When a tantalum-for-molybdenum substitution (TaMo) in A15 Mo3Ge (1 in 24) is calculated with r²SCAN, the lattice constant a is 4.942 Å, the doped-site bond distance d_avg, averaged over the 14 nearest neighbours is 2.879 Å and the change in cell volume per atom is 0.442 %.
When Zr substituting for Ac in AcIrH6 (space group R-3m) (1 in 4) is calculated with PBEsol, the lattice constant a is 4.621 Å, the lattice parameter c is 11.81 Å, the doped-site bond distance d_avg, averaged over the 12 nearest neighbours is 2.351 Å and the change in cell volume per atom is -6.565 %.
We ran r²SCAN on a silicon-for-phosphorus substitution (SiP) in MgCdGe2P4 (space group I-4, #82) (1 in 16) and found that its lattice constant a is 5.774 Å, its lattice parameter c is 10.75 Å, its doped-site bond distance d_avg, averaged over the 4 nearest neighbours is 2.507 Å and its change in cell volume per atom is 0.703 %.
When SnGeSi4 (space group P-3m1, #164) is calculated with r²SCAN, the lattice constant a is 3.996 Å and the lattice parameter c is 19.73 Å.
We ran PBEsol on Ba2CN2BrI (space group Cm, #8) and found that its lattice constant a is 10.38 Å, its unit-cell parameter b is 4.651 Å and its lattice parameter c is 8.070 Å.
We ran r²SCAN on a lead-for-indium substitution (PbIn) in Pt8In2P (space group Cmmm, #65) (1 in 6) and found that its lattice constant a is 5.627 Å, its unit-cell parameter b is 5.627 Å, its lattice parameter c is 11.14 Å, its doped-site bond distance d_avg, averaged over the 12 nearest neighbours is 2.884 Å and its change in cell volume per atom is 0.753 %.
We ran HSE06 on Cd6SnSi5P9As3 (space group P1, #1) (middle pair) and found that its lattice constant a is 10.60 Å, its unit-cell parameter b is 10.62 Å, its lattice parameter c is 11.61 Å and its closest separation of the Sn atom pair is 5.743 Å.
We ran r²SCAN on TaNb2VN4 (space group P-6m2, #187) and found that its lattice constant a is 2.904 Å and its lattice parameter c is 11.28 Å.
We ran r²SCAN on a calcium-for-platinum substitution (CaPt) in Pt2CuAl (space group P4/mmm, #123) (1 in 16) and found that its lattice constant a is 4.003 Å, its lattice parameter c is 3.520 Å, its doped-site bond distance d_avg, averaged over the 12 nearest neighbours is 2.815 Å and its change in cell volume per atom is 2.567 %.
We ran r²SCAN on Co3Ag2 (space group P3m1, #156) and found that its lattice constant a is 2.684 Å and its lattice parameter c is 21.69 Å.
When F substituting for O in BaTlO6I (space group P312) (1 in 18) is calculated with HSE06, the lattice constant a is 5.591 Å, the lattice parameter c is 5.631 Å and the change in cell volume per atom is 1.744 %.
When a manganese-for-iron substitution (MnFe) in Rh2O3(II)-type ferric oxide (1 in 16) is calculated with r²SCAN, the lattice constant a is 7.404 Å, the unit-cell parameter b is 5.078 Å, the lattice parameter c is 5.226 Å and the change in cell volume per atom is -1.959 %.
We ran HSE06 on Sr2CdO3 (space group Immm, #71) and found that its lattice constant a is 3.529 Å, its unit-cell parameter b is 5.054 Å and its lattice parameter c is 10.51 Å.
We ran PBEsol on Cu2Sb-type manganese aluminum germanide (space group P4/nmm, #129) and found that its lattice constant a is 3.844 Å and its lattice parameter c is 5.839 Å. In the lab, it shows a = 3.914, c = 5.933 Å (Cu2Sb type).
When YScPt2 (space group Fm-3m) is calculated with r²SCAN, the lattice constant a is 6.779 Å.
We ran r²SCAN on TiRh3In2 (space group Cmmm, #65) and found that its lattice constant a is 4.323 Å, its unit-cell parameter b is 12.98 Å, its lattice parameter c is 6.830 Å, its calculated density is 10.16 g/cm3, its mean NN distance is 2.690 Å and its avg. distance from Ti to its 8 NNs is 2.662 Å.
When Bi substituting for Ca in CaY2HfAs4 (space group P2/m) (1 in 4) is calculated with r²SCAN, the lattice constant a is 6.987 Å, the unit-cell parameter b is 4.049 Å, the lattice parameter c is 7.071 Å, the doped-site bond distance d_avg, averaged over the 6 nearest neighbours is 2.891 Å and the change in cell volume per atom is 0.424 %.
When a boron-for-carbon substitution (BC) in Mn2ZrCSi (space group Cmcm, #63) (1 in 6) is calculated with PBEsol, the lattice constant a is 3.512 Å, the unit-cell parameter b is 10.29 Å, the lattice parameter c is 6.808 Å, the doped-site bond distance d_avg, averaged over the 2 nearest neighbours is 1.868 Å and the change in cell volume per atom is 0.582 %.
We ran r²SCAN on As substituting for O (3-fold site) in YSeO3F (space group P21/m) (16.7% As) and found that its lattice constant a is 4.291 Å, its unit-cell parameter b is 8.564 Å, its lattice parameter c is 6.467 Å, its mean separation between the doped site and its nearest neighbour (NN) is 2.419 Å and its change in cell volume per atom is 17.22 %.
When Sn substituting for Ti (7-fold site) in Ti3B4 (space group C2/m) (1 in 15) is calculated with r²SCAN, the lattice constant a is 4.459 Å, the unit-cell parameter b is 13.83 Å, the lattice parameter c is 3.035 Å, the doped-site bond distance d_avg, averaged over the 7 nearest neighbours is 2.498 Å and the change in cell volume per atom is 1.247 %.
We ran r²SCAN on Au substituting for Ir in V2Ru3Ir3 (space group P-6m2) (1 in 9) and found that its lattice constant a is 5.415 Å, its lattice parameter c is 4.310 Å, its doped-site bond distance d_avg, averaged over the 12 nearest neighbours is 2.727 Å and its change in cell volume per atom is 0.784 %.
We ran PBEsol on Zn substituting for Ge in inverse Heusler Mn2CoGe (space group F-43m) (1 in 8) (remark: doubtful) and found that its lattice constant a is 5.647 Å, its doped-site bond distance d_avg, averaged over the 8 nearest neighbours is 2.469 Å and its change in cell volume per atom is -0.006 %.
We ran r²SCAN on a lanthanum-for-strontium substitution (LaSr) (site 2 of 2) in Sr3NbAl2O9 (space group P-3m1, #164) (11.1% La) and found that its lattice constant a is 5.456 Å, its lattice parameter c is 6.714 Å, its doped-site bond distance d_avg, averaged over the 12 nearest neighbours is 2.698 Å and its change in cell volume per atom is -0.019 %.
When Ga4B4P5TeSb2 (space group P1, #1) (far pair) is calculated with r²SCAN, the lattice constant a is 7.502 Å, the unit-cell parameter b is 8.376 Å, the lattice parameter c is 9.736 Å and the closest separation of the Te atom pair is 5.091 Å.